Calculated properties

* amorphous SiO$_{2}$ with 4.1 OH groups/nm², C atom (in C2F3O2; bonded to 3 F and C) of the adsorbed product of the step OH* + CF3COOH → O2CCF3* + H2O, θ = 0.69 nm⁻²: PBEsol ΔSCF on r²SCAN+rVV10 geometries (remark: not checked against measurements; one small patch, and a learned potential made the glass; the surface is metastable, as it has a lower form; the product may have lower forms) C 1s binding energy shift relative to C bonded to 3 F and C in gas-phase CF$_{3}$COOH -0.70 eV
* m-phase Hf$_{0.5}$Zr$_{0.5}$O$_{2}$ (P21/c) containing aluminum at 12.5% and tantalum at 12.5% of all cations, no applied stress, one SQS realization with cell contents Hf$_{12}$Zr$_{12}$Al$_{4}$Ta$_{4}$O$_{64}$: r²SCAN+rVV10 (remark: not checked against measurements) Hill-averaged bulk modulus 208 GPa, Hill shear modulus, G$_{H}$ 91 GPa
* clean (111) surface of copper, reaction [C4H9S]* + Hf(NEtMe)4 → NEtMe* + [C4H9S]Hf(NEtMe)3* (Hf(NEtMe)4 = tetrakis(ethylmethylamido)hafnium) at a full inhibitor layer of butanethiol (bound by BuSH → C4H9S* + ½ H2; 6.1 per nm²), 1.48 nm² periodic slab model: rev-vdW-DF2//r²SCAN+rVV10 (remark: not checked against measurements; a product has no bond to the surface, and might desorb; a surface atom is drawn up, over an unknown barrier) E(adsorbed products) − E(separated reactants) 1.56 eV
* electron attachment to an isolated Bi(OH)₃ molecule with dissociation into neutral Bi(OH)₂ and the OH⁻ anion: PBE0-D3(BJ)//ωB97X-D3(BJ) (remark: not checked against measurements) thermochemical threshold E$_{th}$(0 K) 1.71 eV